DFT results

Q: What does DFT-LDA give for cubic ZrO2 [Fm-3m]?
A: The lattice parameter along the a axis is 5.034 Å, the calculated density is 6.417 g/cm^3 and the average nearest-neighbor distance ⟨dNN⟩ is 2.180 Å.
Measurements on it find a = 5.08 Å (fluorite) and a density of 5.89 g/cm³ (cubic, single crystal).

Task: estimate the DFT (PBE) result for Ni2GeAs [Pmmn].
Answer: lattice parameter along the a axis 3.671 Å, cell length b 4.979 Å and length of lattice vector c 6.241 Å

Q: What does DFT (PBEsol) give for ordered InTe0.5S0.5 [R-3m, #166]?
A: The lattice parameter along the a axis is 4.168 Å, the length of lattice vector c is 20.05 Å, the calculated density is 6.430 g/cm^3, the average nearest-neighbor distance ⟨dNN⟩ is 2.882 Å, the shortest Te–neighbor distance in the first coordination shell is 3.036 Å and the d_max from Te to its first coordination shell is 3.036 Å.

Q: What does DFT (r2SCAN) give for In5AlP6 [P-4m2, #115] (at 6 GPa)?
A: The lattice parameter along the a axis is 4.026 Å, the length of lattice vector c is 17.07 Å, the calculated density is 4.723 g/cm^3 and the average nearest-neighbor distance ⟨dNN⟩ is 2.453 Å.